When Pd6FeV2 (Fmmm, #69) is calculated with r2SCAN+SOC, the magnetic anisotropy constant K is 0.78 MJ/m³ and the E_MAE is 0.21 meV per magnetic atom.